Calculated properties

When neutral Bi on the Al site (site 2 of 2) in Al2 Bi1 La1 O6 [R3] (40-atom cell, from the pure elements) is calculated with r2SCAN+D3(BJ)-ATM, the formation energy is 9.9 eV.

We ran HSE06 on H_i[0] in PdScZn4 [F-43m, cubic] (vs. pure elements, 24 atoms/cell) (remark: doubtful: it includes the strain energy of another functional's geometry) and found that its formation energy is 0.7 eV.

We ran r2SCAN+D3(BJ)-ATM on Au_i[0] in AuCu2Sn3 [P-3m1, trigonal] (vs. pure elements, 36 atoms/cell) and found that its formation energy is 0.6 eV.

When V_Ge[0] (site 2 of 2) in Ge2O8TaY [I-4m2, tetragonal] (vs. pure elements, 36 atoms/cell) is calculated with MACE-MPA-0 (machine-learned potential), the formation energy is 7.1 eV.

When O_i[0] in NbTiV [P4/nmm, tetragonal] (vs. pure elements, 24 atoms/cell) is calculated with HSE06 (remark: doubtful: it includes the strain energy of another functional's geometry), the formation energy is -3.3 eV.

When V_Zn[0] in BaCaTe3Zn [Cmcm, orthorhombic] (vs. pure elements, 36 atoms/cell) is calculated with GAM (remark: doubtful: it includes the strain energy of another functional's geometry), the formation energy is 1.6 eV.

We ran HSE06 on V_Ni[0] in NiRh7 [Fm-3m, cubic] (nickel-rich, 32 atoms/cell) (remark: doubtful: it includes the strain energy of another functional's geometry) and found that its formation energy is 2.1 eV.

We ran PET-MAD-S 1.6 (machine-learned potential) on H_i[0] in ordered Sn0.5Ge0.5 [Cm, monoclinic] (germanium-rich, 36 atoms/cell) and found that its formation energy is 1.2 eV.

When V_N[0] (next to 2 Ge and 2 Si) in Ge3HfN8Si2 [R3m, rhombohedral] (vs. pure elements, 28 atoms/cell) is calculated with BEEF-vdW (remark: doubtful: it includes the strain energy of another functional's geometry), the formation energy is 3.0 eV.

When V_In[0] in Bi3InTe4 [I4/mmm, tetragonal] (vs. pure elements, 40 atoms/cell) is calculated with HSE06 (remark: doubtful: it includes the strain energy of another functional's geometry), the formation energy is 0.2 eV.

When V_La[0] in ordered LaGa0.5Al3.5 [P-4m2, tetragonal] (vs. pure elements, 30 atoms/cell) is calculated with PBEsol, the formation energy is 3.3 eV.

We ran SevenNet-0 (machine-learned potential) on V_N[0] in BN2Zr4 [P21/m, monoclinic] (vs. pure elements, 28 atoms/cell) and found that its formation energy is 3.6 eV.

When Te_S[0] (site 2 of 5) in Mo3S5Te3Zr [P3m1, trigonal] (vs. pure elements, 36 atoms/cell) is calculated with LDA (remark: doubtful: it includes the strain energy of another functional's geometry), the formation energy is 0.9 eV.

We ran r²SCAN on a neutral As-on-Ga antisite (site 6 of 8) in Ga8P2As3Sb3 [Pm] (32-atom cell, from the pure elements) and found that its formation energy is 2.1 eV.

When V_Au[0] (next to 8 Au, 2 Ga and 2 Zn) in Au6GaZn [C2/m, monoclinic] (vs. pure elements, 32 atoms/cell) is calculated with HSE06 (remark: doubtful: it includes the strain energy of another functional's geometry), the formation energy is 0.3 eV.

We ran PET-OMat-S (machine-learned potential) on Al_Fe[0] (14-fold site) in Al2BFe6 [P-62m, hexagonal] (vs. pure elements, 27 atoms/cell) and found that its formation energy is 0.1 eV.

We ran r²SCAN on V_Zn[0] in AuRh2Y3Zn3 [P31m, trigonal] (vs. pure elements, 27 atoms/cell) and found that its formation energy is 1.4 eV.

When v_V[0] (site 5 of 5) in CuGe3V12 [Pmmm, orthorhombic] (vs. pure elements, 32 atoms/cell) is calculated with PBEsol, the formation energy is 2.1 eV.

When a neutral N vacancy (next to 2 Sc and 4 Y) in Y2Sc3InN6 [P2/m] (24-atom cell, from the pure elements) is calculated with r²SCAN, the formation energy is 4.3 eV.

When a neutral C vacancy (site 1 of 3) in Zr6C5 [C2/m] (33-atom cell, C-rich) is calculated with PBEsol, the formation energy is 2.3 eV.

We ran MACE-MPA-0 (machine-learned potential) on Fe_Hf[0] (next to 7 Co and 1 Fe) in Co2FeHf3 [P-3m1, trigonal] (vs. pure elements, 36 atoms/cell) and found that its formation energy is 1.3 eV.

We ran PET-OMat-S (machine-learned potential) on Al_Na[0] in AlClH4Na2O4 [P4/nmm, tetragonal] (vs. pure elements, 48 atoms/cell) (remark: doubtful: the cell's symmetry or starting geometry may have kept it from a lower structure) and found that its formation energy is 2.6 eV.

We ran HSE06 on a neutral Ti-on-Zr antisite (site 1 of 2) in Ti2Zr2MoC5 [R3m] (40-atom cell, from the pure elements) (remark: doubtful: it includes the strain energy of another functional's geometry) and found that its formation energy is 0.0 eV.

We ran MS2 on a neutral Al interstitial in Ga3Al3PAs5 [P1] (24-atom cell, from the pure elements) (remark: doubtful: it includes the strain energy of another functional's geometry) and found that its formation energy is 2.6 eV.